Simulation summary

formula & space group & case & experiment & functional & result \\
\hline
Ga₃RuZr₂ & P6₃/mmc & - & - & r²SCAN & cell length a 5.243 Å; lattice parameter c 8.408 Å \\
CsYTe2 & Cmcm & - & - & r²SCAN & cell length a 4.544 Å; b-axis length 7.860 Å; lattice parameter c 17.82 Å; ρ 4.979 g/cc; average nearest-neighbor distance 3.292 Å; average nearest-neighbor distance around Y (CN = 6) 3.120 Å \\
Hf2Ni & I4/mcm & Cu substituting for Ni, 25% Cu & - & r²SCAN & cell length a 6.413 Å; lattice parameter c 5.216 Å; mean dopant-site bond length (CN = 10) 2.722 Å; relative change in mean atomic volume 0.844 % \\
Cu3Au-type Ni₃Pt & - & aluminum on the platinum site (Al_Pt), substitution level 1/8 & - & r²SCAN & cell length a 3.615 Å; mean dopant-site bond length (CN = 12) 2.532 Å; relative change in mean atomic volume -0.656 % \\
CdZn₃Ca₄ & Fmmm & - & - & r²SCAN & cell length a 7.494 Å; b-axis length 7.294 Å; lattice parameter c 14.81 Å; ρ 3.848 g/cc; average nearest-neighbor distance 3.186 Å; average nearest-neighbor distance around Cd (CN = 8) 3.230 Å \\
GaCu₃La₂ & Fmmm & palladium on the copper site (Pd_Cu) (site 2 of 2), dopant: Pd, 5.56% & - & r²SCAN & cell length a 7.942 Å; b-axis length 8.656 Å; lattice parameter c 15.13 Å; mean dopant-site bond length (CN = 3) 2.584 Å; relative change in mean atomic volume 0.198 % \\
GaTa₂C MAX phase & - & - & a = 3.1, c = 13.57 Å (MAX phase) & r²SCAN & cell length a 3.105 Å; lattice parameter c 13.57 Å \\
Mo2VSe5Te & - & Nb substituting for Mo (next to 4 Se and 2 Te) in a sheet, 1 in 6 & - & r²SCAN & cell length a 3.379 Å; b-axis length 17.59 Å; out-of-plane distance between the outermost atoms 3.570 Å; mean dopant-site bond length (CN = 6) 2.641 Å; change in the in-plane area per atom 0.862 % \\